Compound	Space group	System	Theory	Remark	Result
Nb₂V₃Fe	R-3m	-3% biaxial strain in the (0001) plane	r2SCAN	without LO-TO splitting	highest optical phonon frequency at Γ 421 1/cm
Nb₅Cr	Cmmm	-	PBEsol	-	lowest optical-branch frequency at the BZ center (negative for an imaginary mode) 125.4 1/cm
SrMoS₄	I4₁/a	-	LDA+U	-	harmonic mean of the directional hole effective masses 1.075 mₑ; VRH shear modulus G 11.22 GPa; E_VRH 31.05 GPa; second-order elastic constant C11 63.87 GPa; second-order elastic constant C12 36.42 GPa
CuAgZn₂	Fm-3m	-	AM05	-	calculated band gap 0.00 eV
SnSiO4	C2221	-	M06-2X	-	calculated band gap 8.12 eV
PtSeTe	C2/m	-	PBEsol+SOC	-	near-Fermi-level density of states (DOS, window half-width ≈ 0.2 eV) 0.403 states/eV per atom
Hg₆S₅Se	C222	-	PET-OMat-S+D3(BJ) (machine-learned potential)	-	lowest optical-branch frequency at the BZ center (negative for an imaginary mode) 22.56 1/cm
Al₄GaN₅	R-3m	-	r2SCAN	doubtful	mean phonon thermal conductivity κph at a temperature of 300 K 22.69 W m-1 K-1; lattice thermal conductivity κL along c at 300 K 15.00 W m-1 K-1; average κL at 300 K (isotopically pure) 22.80 W m-1 K-1